crystal & space group & case & method & remark & result \\
\hline
Co1 Fe3 Mn1 Ni1 & P4mm, #99 & - & MEAM (force field) & - & B0 178 GPa \\
Au1 O2 Y1 & R3̄m, #166 & - & PBEsol & - & hole effective mass (harmonic mean over directions) 0.515 m_e; G_Hill 28.68 GPa; polycrystalline Young's modulus (Hill) 79.96 GPa; single-crystal elastic constant C11 177.0 GPa; single-crystal elastic constant C12 68.42 GPa \\
Al1 N2 Y1 & P4̄m2, #115 & neutral Y-on-Al antisite defect (Y_Al), relative to the pure elements, supercell of 32 atoms & MACE-MPA-0 (machine-learned potential) & - & defect formation energy -1.0 eV \\
Mg4 Se1 Sn1 Te4 & Cm, #8 & - & PBEsol & doubtful & electron effective mass 0.80 m_e \\
Cr5 Mn1 Ta6 & Immm, #71 & (001) surface, 6.5-Å-thick slab & HSE06 & - & theoretical band gap Eg 0.0 eV \\
Ag10In3SnSb2 & Pm & neutral Sb vacancy (next to 5 Ag, 2 In and 2 Sn), 32-atom cell, from the pure elements & PBEsol & - & defect formation energy 0.8 eV \\
KAg3CdC6N6 & P312 & neutral C vacancy, 34-atom cell, from the pure elements & r²SCAN+rVV10 & doubtful: it includes the strain energy of another functional's geometry & defect formation energy 3.4 eV \\
Pd3NiSe8 & C2/m & S substituting for Se (site 2 of 3), 1 in 24 & r²SCAN+rVV10 & - & substitution energy E_sub 0.0 eV \\
Li1 O2 Ta1 & P6₃/mmc, #194 & (112̄0) surface, 5.8-Å-thick slab & TASK & - & electron affinity χ 2.1 eV \\
RuRh8 & I4/mmm & - & r²SCAN & doubtful: it includes the strain energy of another functional's geometry & E_f 0.0 eV per atom \\
BaMg2P2 & I4/mmm & - & v2-sregTM & - & theoretical largest Eg near the Fermi energy 0.823 eV; theoretical electronic gap between occupied and empty levels 0.823 eV \\
C3 O1 Sc8 & R3̄m, #166 & neutral O vacancy (V_O), relative to the pure elements, supercell of 48 atoms & r²SCAN & - & defect formation energy 7.0 eV \\
CuInSn & - & (101) film, about 11 Å thick ({111} on the underlying cubic axes), with Bi for the outermost In & v2-sregTM & - & work function Φ 4.2 eV \\
Al3 Ga5 S1 Se7 & P3m1, #156 & - & r²SCAN+rVV10 & doubtful: it includes the strain energy of another functional's geometry & E_f -0.7 eV per atom \\
TaWC & P-3m1 & - & PBEsol & - & B0 300 GPa \\
Co4 Ir5 & I4/mmm, #139 & - & r²SCAN & not the ground state & atomic volume 13 Å³/atom \\
Cu2Co2TiSnSe8 & C2/m & - & PET-OMat-S (machine-learned potential) & - & B0 73 GPa \\
BaPdGa & P63/mmc & Sr substituting for Ba, 12.5% Sr & r²SCAN & - & a 4.403 angstrom; lattice parameter c 9.621 angstrom; doped-site bond distance d_avg, averaged over the 12 nearest neighbours 3.465 angstrom; change in cell volume per atom -1.361 % \\
Cd2 Mg1 S1 Se2 & Cmc2₁, #36 & - & PBEsol & without LO-TO splitting & highest-frequency Γ mode without LO–TO splitting 341 cm-1 \\
YHfN2 & R-3m & (11-20) surface, 9.8 Å film & optB88-vdW & - & work function Φ 3.0 eV \\
Cu4 Ni1 & I4/mmm, #139 & (101) surface, 5.0-Å-thick slab & HSE06 & - & work function Φ 4.4 eV \\
Fe4 Sn6 Y1 & I4̄2m, #121 & (001) surface, 4.7-Å-thick slab & PBEsol+DMFT & - & theoretical band gap Eg 0.0 eV \\
PdNiSn4 & P21/c & - & r²SCAN & - & atomic volume 21 Å³/atom \\
Ag1 Cu3 Zn4 & P4/mmm, #123 & substitutional Ga impurity at the Cu site (Ga_Cu) (site 3 of 3), 1/12 substitution & PBEsol & - & substitution energy E_sub 0.3 eV \\
Ba1 Ga2 Ni3 & P1̄, #2 & (001) surface, 13.9-Å-thick slab & PBEsol & - & surface energy σ 0.8 J/m² \\
Pb5 S1 Se1 Te3 & Imm2, #44 & - & PBEsol & doubtful: the gap is so narrow that the bands may be inverted & electron effective mass 0.14 m_e \\
Cd4S3Se & R3m & Hg substituting for Cd (site 1 of 8), 1 in 24 & HSE06 & - & substitution energy E_sub 1.1 eV \\
Cd1 S1 & P4₂/mnm, #136 & (100) surface, 10.6-Å-thick slab & Stillinger-Weber (force field) & - & surface energy σ 0.6 J/m² \\
Hf6BGe2 & P31m & neutral Hf vacancy (11-fold site), 27-atom cell & optB86b-vdW & - & average DOS within approximately ±0.4 eV of the Fermi level 0.759 states/eV per atom \\
In2 Ir1 Rh1 & Fm3̄m, #225 & (110) surface, 11.3-Å-thick slab & r²SCAN & - & work function Φ 4.8 eV \\
Cd1 F6 Mg1 Rb2 & Fm3̄m, #225 & (110) surface, 9.0-Å-thick slab & r²SCAN+D3(BJ)-ATM & - & electron affinity χ 3.9 eV \\
Co5Pd & P-3m1 & (10-10) surface, 13.1 Å film & r²SCAN & - & mean NN distance 2.433 angstrom; slab thickness d between the centres of the outermost atoms 12.34 angstrom; shortest interatomic distance d_min 2.377 angstrom \\